Calculated properties

pristine Ru(0001) compared to a-HfO2 with a surface OH density of 6.7 per nm², initial uptake of bis(cyclopentadienyl)dimethylhafnium with no inhibitor, precursor pressure of 10 Pa / transition-state theory on r²SCAN+rVV10 (no better than guessing on published processes) (remark: this method missed its lab check on sticking probabilities; first steps on ideal surfaces, not a film's selectivity; one patch of a glass that a learned potential made; this approach missed its lab check on selectivity; uptake on Ru(0001) may be too high) / decadic logarithm of the uptake rate ratio r(Ru(0001))/r(HfO2) at 150 °C: 1.8 / decadic logarithm of the uptake rate ratio r(Ru(0001))/r(HfO2) at 250 °C: 2.7 / decadic logarithm of the uptake rate ratio r(Ru(0001))/r(HfO2) at 350 °C: 3.3